Computed values

| compound | space group | case | functional | density of states within about 0.4 eV of the Fermi level [states/eV per atom] |
|---|---|---|---|---|
| CaY$_{2}$HfP$_{4}$ | P2/m | - | hybrid DFT (HSE06) | 0.092 |
| SrMg2Pt | R3m | Au substituting for Pt, 1 in 8 | hybrid DFT (HSE06) | 0.487 |
| HfRh$_{6}$Ga | P4/mmm | Rh$_{\mathrm{Hf}}^{0}$ center, 32-atom cell | DFT (r2SCAN) | 0.883 |
| YRuRh$_{2}$C | Cmmm | Ir$_{\mathrm{Rh}}$ center, 1 in 12 | DFT-PBEsol | 0.516 |